MnPtNi<sub>6</sub> in Pmm2, cell parameters taken from MnCoNi<sub>6</sub> by LDA => electronic density of states near the Fermi level (within about 0.2 eV) 1.526 states/eV per atom, degree of spin polarisation around E<sub>F</sub> -25.99 %, max. atomic spin moment m<sub>s</sub> 2.923 μ_B
VNbO<sub>4</sub> in I-4m2, biaxially strained by -0.5% in the (001) plane by MACE-MPA-0 (machine-learned potential) => cell volume per atom 12.9 Å3/atom